Computed values

Q: What does RPBE give for monoclinic scandium aluminum nitride Sc5AlN6 [P2/m]?
A: The enthalpy of formation is -1.6 eV atom⁻¹.